With DFT-PBEsol, we obtain for tetragonal Au4 Li1 (I4/mmm, no. 139) (at the lattice parameters of Au<sub>4</sub>Cu) a c-axis resistivity scaling figure of merit (ρ<sub>0λ</sub>) of 10.98 10⁻¹⁶ Ω m².
Calculations on tetragonal In4 K1 (I4/mmm, no. 139) with DFT (r2SCAN) yield a c-axis resistivity scaling figure of merit (ρ<sub>0λ</sub>) of 68.23 10⁻¹⁶ Ω m².
Calculations on tetragonal C1 La1 Si2 W2 (P4/mmm, no. 123) with DFT (r2SCAN) yield a c-axis resistivity scaling figure of merit (ρ<sub>0λ</sub>) of 20.46 10⁻¹⁶ Ω m².
Calculations on tetragonal Au1 In1 Sn1 (P4<sub>2</sub>/mmc, no. 131) with DFT (r2SCAN) yield a c-axis resistivity scaling figure of merit (ρ<sub>0λ</sub>) of 14.02 10⁻¹⁶ Ω m².
With DFT-PBEsol, we obtain for Sr2AgMg (P4/mmm) a c-axis resistivity scaling figure of merit (ρ<sub>0λ</sub>) of 16.14 10⁻¹⁶ Ω m², a ν (Hill average) of 0.270, a longitudinal wave speed c<sub>L</sub> in a polycrystal of 3.311 km/s, a speed of sound (shear waves, polycrystal) of 1.860 km/s and a Debye temperature from elastic wave velocities of 194.8 K.
Calculations on hexagonal Hf5 Sc1 (P-62m, no. 189) with DFT (r2SCAN) yield a c-axis resistivity scaling figure of merit (ρ<sub>0λ</sub>) of 18.83 10⁻¹⁶ Ω m².
With DFT-PBEsol, we obtain for tetragonal Au1 Nb2 (P4/nmm, no. 129) a c-axis resistivity scaling figure of merit (ρ<sub>0λ</sub>) of 11.05 10⁻¹⁶ Ω m².
With DFT (r2SCAN), we obtain for tetragonal Hf1 Sc2 Zn1 (P4/mmm, no. 123) (at the lattice parameters of MgSc<sub>2</sub>Hf) (remark: doubtful: two programs disagree under PBEsol) a c-axis resistivity scaling figure of merit (ρ<sub>0λ</sub>) of 31.78 10⁻¹⁶ Ω m².
Calculations on tetragonal Mo2 Ni1 Ti3 (P4/mmm, no. 123) (at the lattice parameters of Ti<sub>3</sub>Mo<sub>2</sub>Al) with DFT (r2SCAN) yield a c-axis resistivity scaling figure of merit (ρ<sub>0λ</sub>) of 13.72 10⁻¹⁶ Ω m².
Calculations on tetragonal Au1 In2 (P4/nmm, no. 129) with DFT (r2SCAN) yield a c-axis resistivity scaling figure of merit (ρ<sub>0λ</sub>) of 11.05 10⁻¹⁶ Ω m².
With DFT (r2SCAN), we obtain for tetragonal As2 La1 Rh1 Ru1 (I-4m2, no. 119) (at the lattice parameters of CaRuRhAs<sub>2</sub>) a c-axis resistivity scaling figure of merit (ρ<sub>0λ</sub>) of 17.48 10⁻¹⁶ Ω m².
Calculations on tetragonal Ag1 Ba1 Mg1 (I4/mmm, no. 139) with DFT (r2SCAN) yield a c-axis resistivity scaling figure of merit (ρ<sub>0λ</sub>) of 46.24 10⁻¹⁶ Ω m².
With SOGGA, we obtain for Ta2AuAl (I4/mmm) a c-axis resistivity scaling figure of merit (ρ<sub>0λ</sub>) of 18.63 10⁻¹⁶ Ω m².
Calculations on In2Au2Sn (P-3m1) with DFT-PBEsol yield a c-axis resistivity scaling figure of merit (ρ<sub>0λ</sub>) of 11.31 10⁻¹⁶ Ω m², a ν (Hill average) of 0.436, a longitudinal wave speed c<sub>L</sub> in a polycrystal of 2.787 km/s, a speed of sound (shear waves, polycrystal) of 0.938 km/s and a Debye temperature from elastic wave velocities of 111.4 K.
With DFT-PBEsol, we obtain for tetragonal Hf1 Mg2 Pt3 (P4/mmm, no. 123) a c-axis resistivity scaling figure of merit (ρ<sub>0λ</sub>) of 35.84 10⁻¹⁶ Ω m².
With DFT (r2SCAN), we obtain for tetragonal Au4 Sc1 (I4/m, no. 87) a c-axis resistivity scaling figure of merit (ρ<sub>0λ</sub>) of 15.61 10⁻¹⁶ Ω m².